First-principles data

When an ordered monolayer of the carboxylic acid C12H24O3 (R-COOH → RCOO* + H*, R = 11-hydroxyundecyl, H* on a surface anion) on bare rutile SnO2(110) is calculated with r²SCAN+rVV10 on rev-vdW-DF2 geometries (remark: not checked against measurements; sensitive to the slab's thickness; a small difference, which magnifies errors), the differential reaction energy per molecule from 2.33 to 3.11 molecules/nm² (negative = favorable) is -2.9 eV.
We ran r²SCAN+rVV10 on antipolar orthorhombic (Pbca) Hf0.5Zr0.5O2 with Ce on 12.5% of the cation sites (clamped to the polar phase's (111) plane at +2% biaxial strain, in its own lowest orientation, one quasi-random Hf14Zr14Ce4O64 cell) and found that its effective coordination number of Ce is 6.8, its average bond length lav of Ce is 2.284 Å, its effective coordination number of Hf is 6.8, its average bond length lav of Hf is 2.155 Å, its effective coordination number of Zr is 6.8 and its average bond length lav of Zr is 2.167 Å.
When SiH3SiH2(ads) on Mo(321) with an initial acetylacetonate coverage of 1.8 per nm² (1.67 nm² cell, acac: acetylacetonate) is calculated with rev-vdW-DF2 (remark: an adsorbate has partly split; an adsorbed state may be short-lived; the layer has a lower arrangement that the search missed), the shortest Si–Mo bond length between adsorbate and surface is 2.48 Å, the shortest H–Mo bond length between adsorbate and surface is 1.85 Å, the length of the longest Si-H bond within the adsorbed species is 1.73 Å and the internal Si-Si bond length of the adsorbate is 2.92 Å.
When Si2H6* on Cl-precovered Ir(111), 7.8 Cl nm⁻² (slab area 1.03 × 10⁻¹⁴ cm² per cell) is calculated with rev-vdW-DF2 (remark: this method missed its lab check on clean surfaces; the layer rearranges into a higher form than its reference, and a lower one may exist; a pose with a barely broken bond is lower; an adsorbed state may be short-lived; it may split as it lands; the search may have missed a lower arrangement of the layer), the adsorbate binding energy (negative = attractive) is -0.62 eV.
We ran r²SCAN + T-matrix and Boltzmann transport on interstitial Cu in diamond cubic Si (space group Fd-3m) (neutral, 1 unpaired electron, 1e20 defects/cm³) (remark: this method missed its lab check; leaves out scattering by the defect's spin or reorientation; sensitive to a small gap between the defect's levels) and found that its lattice thermal conductivity at room temperature with defect scattering from force-constant changes only (defect mass neglected) is 116 W m⁻¹ K⁻¹.
We ran HISS on an O vacancy near the interface of SiO2 on the polar faces of 4H-SiC (model 4) (3.3 Å into the amorphous SiO2 from interface 1, the Si face, (0001), of 4H-SiC against SiO2, total charge 0, reaction: Si-Si + a free H atom → Si• + H-Si, or a bridge of H) (remark: one path at one site in one model; may include a change elsewhere in the stack; the start is hardly a minimum; not checked against measurements) and found that its IS energy w.r.t. neutral site + H atom at infinite separation is 0.03 eV.
When the reaction SiH2Cl2(g) + H* → SiH2Cl* + HCl(g) (exchange with a surface group; the molecule's Cl atom bonds to the surface group's H atom, and the rest of the molecule stays on the surface) at a surface N adatom on GaN(0001) 2×2 (N adatoms, H-covered) (slab model with a 1.05 nm² lateral cell) is calculated with rev-vdW-DF2//r²SCAN+rVV10 (remark: not checked against measurements; a higher saddle may lie on the way; the saddle covers only a later part of the step; the saddle may be that of another motion), the Ea from the start of the path is 2.24 eV, the transition state energy with respect to the isolated reactants is -0.34 eV and the effective energy barrier including the desorption step (largest climb from any state to any later state) is 2.58 eV.
When the aqueous cleavage of the Ge-O bond of Ge(GeH3)(OH)2-OGeH3 (a cluster model of germanium's native oxide) by F⁻ (extra explicit waters: 3, etchant: 1 M, mechanism: associative) is calculated with B3LYP-D4/C-PCM (remark: this method missed its lab check), the Gibbs energy change at 25 °C on going from the structure at the foot of the ωB97M-V barrier to the one at its top is 76.9 kJ/mol.
We ran RPBE on Mg segregant at the N-terminated Rh(111)/TiN(111) coincidence interface (1 solute per 1.00 nm², 16:13 surface unit cell match, twist angle 13.9°, TiN strain -0.4% and -0.4%) (remark: the same calculation in r2SCAN missed its lab check; an idealized interface, with no sites tried inside the TiN) and found that its Δ(2γ_int) per solute atom in the Rice-Wang model, solute on the Rh fracture surface (negative = embrittling) is 0.41 eV.
When the reaction Al* + 3 F* + 3 HNMe2(g) → Al vacancy + Al(NMe2)3(g) + 3 HF(g) at a top Al atom (originally bonded to 5 F) on α-AlF3, (11-20) surface (periodic surface cell, 1.39 nm² in area) is calculated with rev-vdW-DF2//r²SCAN+rVV10 (remark: r2SCAN+rVV10 missed its lab check on which materials etch), the overall reaction energy per removed atom is 6.54 eV.
We ran LAK on r²SCAN geometries on a Ga atom (bonded to 4 O; 3.83 Å from the defect) at an O vacancy holding one H (charge +1; as H on metal; the missing O was bonded to 1 In and 2 Ga; nearest metals Ga at 1.9 Å, In at 2.3 Å, Ga at 2.8 Å, In at 3.5 Å and In at 3.6 Å) in amorphous indium gallium oxide with an atomic In:Ga ratio of 1:1 (remark: such values missed their lab check; a learned potential made the glass) and found that its quadrupole interaction constant C_Q of the ⁷¹Ga nucleus is 22.4 MHz.
When NH3-promoted cleavage of the Si-O bond of Si(OH)3-OPO(OH)2 by water in aqueous solution (cluster model of phosphosilicate glass) (extra explicit waters: 3, etchant: 1 M, mechanism: associative) is calculated with ωB97M-V/SMD//B3LYP-D4 (remark: this method missed its lab check), the electronic energy of the reactant complex relative to the isolated reactants is -138.4 kJ/mol, the electronic energy of the first transition structure (Si–O formation accompanied by H transfer) measured from the reactants at infinite separation is -86.8 kJ/mol, the electronic energy change on forming the intermediate adduct from the isolated reactants is -104.9 kJ/mol, the relative electronic energy of TS2 (Si-O scission, separated reactants as zero) is -98.5 kJ/mol and the product complex (PC) electronic energy relative to infinitely separated reactants is -133.7 kJ/mol.
We ran r²SCAN+rVV10 on the reaction SiH2Cl2(g) + NH2* → NH(SiH2Cl)* + HCl(g) (exchange with a surface group; the two bonds swap partners) at a surface Al atom on (10-10)-oriented AlN surface, otherwise free of adsorbates (an adjacent N capped with H, A_cell = 1.23 nm²) (remark: not checked against measurements; no saddle was found; the reference surface relaxed to a lower form; the surface rearranged as it relaxed) and found that its barrier height ΔE‡ referenced to the adsorbed reactant state is 3.23 eV.
We ran HSE06 on r²SCAN geometries on an O atom (bonded to 1 Ga and 2 Zn; 3.56 Å from the defect) at an O vacancy holding two H (charge +2; as one H on metal and a hydroxyl; the missing O was bonded to 1 Ga and 3 Zn; nearest metals Zn at 1.7 Å, Zn at 2.0 Å, Zn at 2.9 Å, Ga at 3.0 Å and Zn at 3.1 Å) in amorphous gallium zinc oxide with an atomic Ga:Zn ratio of 1:2 (remark: such values missed their lab check; a learned potential made the glass; includes a lasting rearrangement of the glass) and found that its electric quadrupole coupling constant C_Q of the O-17 nucleus is 3.86 MHz.
We ran RPBE ΔSCF on r²SCAN+rVV10 geometries on an N atom (bonded to 5 Ta of the surface) of reacted NO (split into N (on Ta) and O (on Ta)) on Ta(110) (clean surface) (areal coverage of 0.81 per square nanometer) (remark: not checked against measurements; other products may be lower) and found that its N 1s BE shift from N with 3 bonded H neighbors in NH3 vapor (WF of the adsorbate-free surface added) is -3.66 eV.
We ran LAK on r²SCAN geometries on an O atom (neighbours Ga at 1.84 Å (which has 4 O), In at 2.03 Å (4 O), In at 2.23 Å (4 O); 3.54 Å from the defect) at an O vacancy (charge 0; the missing O was bonded to 1 In and 2 Ga; nearest metals In at 1.6 Å, Ga at 1.7 Å, Ga at 2.4 Å, Ga at 3.2 Å and Ga at 3.7 Å) in amorphous indium gallium oxide with an atomic In:Ga ratio of 1:2 (remark: such values missed their lab check; a learned potential made the glass) and found that its electric quadrupole coupling constant C_Q of the O-17 nucleus is 5.67 MHz and its quadrupolar asymmetry parameter ηQ is 0.44.
We ran r2SCAN meta-GGA on a carbon dopant on an oxygen site adjacent to an oxygen vacancy (C_O–V_O) in monoclinic HfO2 (space group No. 14) (O sites with 4 Hf ligands, mean bond length 2.20 Å, and 4 Hf ligands, mean bond length 2.20 Å, net spin moment 1 μB when the charge is -1 and 0 μB when it is -2, metastable geometry at charge -1) (remark: this method missed its lab check) and found that its (1-/2-) defect level above the top of the valence band is 3.63 eV and its (1-/2-) defect level below the bottom of the conduction band is 0.96 eV.
When interstitial O in amorphous In-Zn oxide (In:Zn = 1:5) (at a site where it rests at charge 0 as a peroxide ion, with O bonded to In at 2.16 Å, In at 2.21 Å, and O bonded to Zn at 1.97 Å, Zn at 2.00 Å) is calculated with DD-PBE0 (remark: a learned potential made the glass; not checked against measurements, and a related check on crystals missed; one site in one model; includes a lasting rearrangement of the glass), the (0/2-) defect level below the bottom of the conduction band is 1.22 eV.
When the removal of one surface atom as SrF2(g) on initially bare tetragonal SrTiO3(001), TiO2-ended, after adsorbing 7.4 HF per nm² (1.21 nm² cell) is calculated with HSE06//r²SCAN+rVV10 (remark: not checked against measurements; a rebuilt layer, which a real surface needn't reach; an upper bound), the energy of removal at the most favourable site found, using surface ligands where any are needed is 4.50 eV.
When C on S's site in free-standing monolayer MoS2 (2H) under 2% biaxial compression is calculated with HSE06 hybrid DFT (remark: such sites, shapes and spins missed their lab check), the total spin magnetization for charge state -2 is 0.0 μ_B, the nearest-neighbor C–Mo distance in charge state -2 is 2.00 Å and the net atomic charge of C from Bader analysis, charge state -2 is -1.00 e.
We ran r²SCAN ΔSCF on r²SCAN+rVV10 geometries on a surface Cu atom (bonded to 8 Cu, and to Cl of the adsorbate; level with the adsorbate-free surface's top heavy atom; one of 6 alike) beside the adsorbed product of the step WCl5 → WCl4* + Cl* on Cu(100) (clean surface) (areal coverage of 0.99 per square nanometer) (remark: its lab check passed, but had no case like this; may be in another magnetic state; the product may have lower forms) and found that its Cu 2p3/2 binding energy (referenced to the Fermi level, calibrated to one measured line) is 932.16 eV, its XPS chemical shift of Cu 2p3/2 from the substrate component is -0.64 eV, its initial-state term of ΔEB(Cu 2p3/2) relative to the substrate line is -0.56 eV and its relaxation contribution to the Cu 2p3/2 chemical shift with respect to the substrate peak is -0.08 eV.
We ran DFT (PBEsol) on FeAl (space group Pm-3m) (in shear on (112) along [-1-11], other stresses relaxed) (remark: not checked against measurements; in r2SCAN an instability sets in before the peak) and found that its engineering shear strain at peak shear stress is 21 %.
We ran r²SCAN+rVV10//rev-vdW-DF2 on the reaction TiBr4* → TiBr3* + Br* on Al-terminated Al3Ti(110) precovered with 5.7 C2H5 per nm² (1.4 nm² cell) (remark: the same calculation in rev-vdW-DF2 missed its lab check on clean surfaces' barriers; the barrier may be too high, as the path starts above the reactants' lowest state; the program warned about an electronic state; the layer rearranges into a higher form than its reference, and a lower one may exist; only an estimate, as no saddle converged) and found that its activation energy from the adsorbed reactant is 0.83 eV and its TS energy vs. gas-phase reactant is 0.41 eV.
When layered hexagonal (held flat) AlN with Mg on 8.33% of the cation sites and Zr on 8.33% of the cation sites (clamped to the wurtzite phase's (0001) plane at 0% biaxial strain, one quasi-random Al40Mg4Zr4N48 cell) is calculated with DFT (PBEsol) (remark: not checked against measurements), the energy above the wurtzite film is 287.4 meV per formula unit.